Computed values

* monoclinic PbGaBrCl2 [P21/m, monoclinic]: r²SCAN+rVV10 electron band mass 0.55 m₀
* monoclinic Tl3IrCl6 [P21/c, monoclinic], 193Ir Mössbauer resonance: r²SCAN+rVV10 Ir IS vs. Ir metal -2.00 mm/s
* tetragonal Pd(BF4)F [P4/n, tetragonal]: HSE06 calculated bandgap 3.35 eV
* tetragonal Hf2Ni3Au [P4mm, tetragonal]: r²SCAN ω_p 4.01 eV, Fermi velocity v_F (rms) 4.99 ×10⁵ m/s, λ × ρ_0 15.9 ×10⁻¹⁶ Ω m², lowest plasma frequency ω_p 3.05 eV, plasma frequency along the direction where it is highest 4.42 eV, resistivity–mean free path product along the best axis 13.2 ×10⁻¹⁶ Ω m²
* hexagonal ScMnC2 [P63/mmc, hexagonal]: r²SCAN volume per atom 10.6 Å³ per atom
* Y5AsTe4 [I4/mmm]: r²SCAN+rVV10 mean Y Bader volume 17.2 Å^3, mean As Bader volume 36.0 Å^3, mean Te Bader volume 39.7 Å^3
* V6C2N [P-31m]: r²SCAN V_zz at the V nucleus 3.94 ×10²¹ V/m², EFG asymmetry parameter η at the V site 0.81, magnitude of C_Q(V) 4.96 MHz, highest nuclear quadrupole resonance frequency of vanadium 0.988 MHz, V_zz at the C nucleus 0.07 ×10²¹ V/m², EFG asymmetry parameter η at the C site 0.00
* Ca5CuZn4 [P4/mmm]: r²SCAN V_zz at the Cu nucleus -0.53 ×10²¹ V/m², EFG asymmetry parameter η at the Cu site 0.00, magnitude of C_Q(Cu) 2.83 MHz, highest nuclear quadrupole resonance frequency of copper 1.42 MHz